| formula | symmetry | theory | theoretical lowest direct bandgap [eV] |
|---|---|---|---|
| CsK2Cu2F7 | I4/mmm | r²SCAN+U | 1.94 |
| UScK2Se4 | P2/m, monoclinic | HSE06 | 0.74 |